Simulation summary

| formula | symmetry | method | shear modulus [GPa] | Young's modulus [GPa] |
|---|---|---|---|---|
| Y3Os8B6 | Fmmm, orthorhombic | DFT (r2SCAN) | 94.8 | 249 |
| La2ZnSnO6 | P21/c | DFT (r2SCAN) | 61 | 162 |